Simulation summary

(101) surface of α-cristobalite SiO$_2$ with 4.9 Q³ silanols/nm², band of the C-C stretch of CH3 bonded to C (mixed with the C-C stretch of CH bonded to two C and Ru; the higher in wavenumber of 2 such; one mode per cell) at the reacting site after the step O-H* + Ru(EtCp)(dmpd) → O-Ru(dmpd)* + EtCpH (dmpd = 2,4-dimethylpentadienyl), supercell cross-section 1.6 nm² / r2SCAN+rVV10 (remark: not checked against measurements; the product may have lower forms) / infrared intensity I$_⊥$ (per cell, field perpendicular to the surface plane): 1.0 km/mol
Zn and Si co-doped wurtzite GaN (8.33% and 8.33% of cation sites, respectively), (0001) film, 0% biaxial strain, Ga$_{40}$Zn$_4$Si$_4$N$_{48}$ SQS cell, homogeneous polarization switching via the h-BN-like structure / GGA-PBEsol (remark: not checked against measurements) / ferroelectric switching barrier: 523.6 meV per formula unit / relative energy of the reversed state (initial state = 0, dopants not redistributed): 0.6 meV per formula unit / spontaneous polarization P$_s$ (half the switched charge along c): 135.3 μC/cm2
elementary step *CH$_2$NH → *CH$_2$N + *H over Sc/Si-terminated ScSi(010) (lattice parameters ordered c < a < b) / optB88-vdW//rev-vdW-DF2 (remark: the same calculation in rev-vdW-DF2 missed its lab check) / activation energy from the adsorbed reactant: 1.07 eV / apparent activation energy relative to the gas-phase reactant: -0.73 eV
first transition state in the aqueous cleavage of the Si-P bond of SiH2(OH)-PH2 (a cluster model of phosphorus-doped silicon) by acid hydrolysis with H3O⁺, 3 further explicit waters, etchant at 1 mol/L, direct path with no adduct; at this point: H transfer / ωB97M-V/SMD//B3LYP-D4 / WBI of the Si–P bond to the leaving group: 0.85 / intrinsic atomic orbital (IAO) charge on the Si center: 1.07 e / IAO charge on the leaving P: 0.14 e